{"formula": "NaAlPb2O6", "sg": "R3", "case": "neutral Pb vacancy (site 1 of 2), 40-atom cell", "xc": "DFT (LDA)", "M_tot per cell [Bohr magnetons]": 4, "maximum site-projected spin moment [Bohr magnetons]": 0.648}
{"formula": "trigonal In₃AuCo", "sg": "P3m1", "case": "(112̄0)-oriented surface, 6.7 Å slab", "xc": "DFT-HSE06", "remark": "doubtful: it includes the strain energy of another functional's geometry", "γ_surf [J/m2]": 0.89}
{"formula": "monoclinic Ir₇SbSi₁₀", "sg": "Pm", "case": "middle dopant pair", "xc": "HISS", "remark": "doubtful: it includes the strain energy of another functional's geometry", "pair binding energy (negative = bound) [eV]": -0.595}
{"formula": "Fe6IrGa", "sg": "R-3m", "xc": "r2SCAN+rVV10", "density of states within about 0.4 eV of the Fermi energy [states/eV per atom]": 0.480, "degree of spin polarisation around E_F [%]": -25.90, "maximum site-projected spin moment [Bohr magnetons]": 3.007}
{"formula": "AlB2-type HfB₂", "case": "Re_{Hf} defect, site fraction 1/8", "xc": "DFT-r2SCAN", "substitution energy [eV]": 3.93}
{"formula": "Hf3S2SeTe3", "case": "neutral Se vacancy in a sheet, 36-atom cell", "xc": "DFT (LDA)", "maximum site-projected spin moment [Bohr magnetons]": 0.000}
{"formula": "trigonal Ga₄SrBaO₈", "sg": "P3̄1m", "case": "Baᵢ⁰ defect, 42-atom supercell", "xc": "DFT-r2SCAN", "maximum change in position of a host atom [Å]": 0.919}
{"formula": "monoclinic Zn₂Si₃O₈", "sg": "C2/m", "case": "H_{O} defect (site 1 of 4), site fraction 1/24", "xc": "SevenNet-0 (machine-learned potential)", "substitution energy [eV]": 4.13}
{"formula": "rhombohedral NpO₂F₂", "sg": "R3̄m", "case": "ultrathin sheet, 3L", "xc": "LDA+U", "remark": "doubtful", "work function [eV]": 7.74}
{"formula": "hexagonal GaCu₃Au₃", "sg": "P6₃/m", "case": "(0001)-oriented surface, 6.7 Å slab", "xc": "SevenNet-0 (machine-learned potential)", "γ_surf [J/m2]": 0.76}
{"formula": "trigonal Zn₃HgS₃Te", "sg": "P3m1", "case": "(112̄0)-oriented surface, 4.0 Å slab", "xc": "DFT-PBEsol", "γ_surf [J/m2]": 0.22}
{"formula": "monoclinic LuYO₃", "sg": "Cm", "case": "Ti_{Lu} defect (site 2 of 3), site fraction 1/6", "xc": "DFT-r2SCAN", "substitution energy [eV]": 2.50}